Computed values

BiCd3O6 in R-3; DFT-r2SCAN; total magnetic moment per atom: 0.10 μB per atom